Computed values

r2SCAN, of the electrons alone run on MoGaO4 (C2/m) finished: refractive index anisotropy (Δn) = 0.673, n = 2.586
r2SCAN, of the electrons alone, at long wavelengths run on Au3Na2RbP2 (R-3m) finished: refractive index anisotropy (Δn) = 1.350, n = 3.487
r2SCAN, of the electrons alone run on 6R-PbI2 (R-3m) finished: refractive index anisotropy (Δn) = 0.310, n = 2.346; vs experiment: PbI2 (P-3m1): refractive index = 2.7
r2SCAN, of the electrons alone, at long wavelengths run on NaBeF3 (P21) finished: refractive index anisotropy (Δn) = 0.010, n = 1.335
r2SCAN, of the electrons alone, at long wavelengths run on AlCdSiAs3 (C222_1) finished: refractive index anisotropy (Δn) = 0.022, n = 3.200
r2SCAN, of the electrons alone, at long wavelengths run on InTl3Cl4 (R-3m) finished: refractive index anisotropy (Δn) = 0.003, n = 2.340
r2SCAN, of the electrons alone, at long wavelengths run on CdInGaSe4 (I-4) finished: refractive index anisotropy (Δn) = 0.075, n = 2.611
r2SCAN, of the electrons alone, at long wavelengths run on GaTeI (P2_1/c) finished: refractive index anisotropy (Δn) = 0.461, n = 2.533
r2SCAN, of the electrons alone, at long wavelengths run on rhombohedral K2LiAlF6 (R-3m) finished: refractive index anisotropy (Δn) = 0.002, n = 1.415; vs experiment: K2LiAlF6 (phase not stated): refractive index = 1.39 (at 589 nm, least principal value)
r2SCAN, of the electrons alone, at long wavelengths run on LaOBr (P4/nmm) finished: refractive index anisotropy (Δn) = 0.059, n = 2.100; vs experiment: LaOBr (tetragonal, P4/nmm): refractive index = 2 (Tb- or Tm-doped phosphor)
r2SCAN, of the electrons alone, at long wavelengths run on BiSeBr (Pnma) finished: refractive index anisotropy (Δn) = 0.522, n = 2.823
r2SCAN, of the electrons alone, at long wavelengths run on Au2LiK3P2 (C2/m) finished: refractive index anisotropy (Δn) = 0.797, n = 2.574
r2SCAN, of the electrons alone, at long wavelengths run on In8LuP9S36 (I-4) finished: refractive index anisotropy (Δn) = 0.039, n = 2.296
r2SCAN, of the electrons alone run on Pb2KSbTe4 (R3m) finished: refractive index anisotropy (Δn) = 1.308, n = 3.917
r2SCAN, of the electrons alone, at long wavelengths run on zinc-blende ZnTe finished: refractive index anisotropy (Δn) = 0.000, n = 2.798; vs experiment: refractive index = 2.7 (n_infinity, electronic long-wavelength limit)
r2SCAN, of the electrons alone, at long wavelengths run on calcite-type aluminium orthoborate finished: refractive index anisotropy (Δn) = 0.073, n = 1.743
r2SCAN, of the electrons alone run on GaTeCl (Cmc2_1) finished: refractive index anisotropy (Δn) = 0.525, n = 2.359
HSE06, of the electrons alone, at long wavelengths run on AuNaTe (Cmcm) finished: refractive index anisotropy (Δn) = 0.560, n = 2.390
HSE06, of the electrons alone, at long wavelengths run on Cs2CaGeF6 (Fm-3m) finished: refractive index anisotropy (Δn) = 0.000, n = 1.575
r2SCAN, of the electrons alone, at long wavelengths run on thortveitite (Sc2Si2O7) (C2/m) finished: refractive index anisotropy (Δn) = 0.077, n = 1.826; vs experiment: refractive index = 1.809 (thortveitite, single crystal, at 589 nm, greatest principal value)
r2SCAN, of the electrons alone, at long wavelengths run on AgTl3Te2 (P2_1/c) finished: refractive index anisotropy (Δn) = 0.145, n = 3.963
HSE06, of the electrons alone, at long wavelengths run on HgSrO2 (P6_3/mmc) finished: refractive index anisotropy (Δn) = 0.258, n = 1.816
r2SCAN, of the electrons alone, at long wavelengths run on TaCu2KS4 (P2) finished: refractive index anisotropy (Δn) = 0.441, n = 2.137
r2SCAN, of the electrons alone, at long wavelengths run on HoOI (P4/nmm) finished: refractive index anisotropy (Δn) = 0.189, n = 2.102